Simulation summary

compound & system & theory & remark & interatomic potential at 2.6 Å [eV] & interatomic potential at 2.8 Å [eV] & interatomic potential at 3 Å [eV] & interatomic potential at 3.25 Å [eV] & interatomic potential at 3.5 Å [eV] \\
\hline
isolated system of one neutral argon atom and one neutral tellurium atom & lowest electronic state found, relative to the separate atoms & scalar-relativistic CCSD(T) & not checked against measurements & 0.990 & 0.512 & 0.252 & 0.090 & 0.020 \\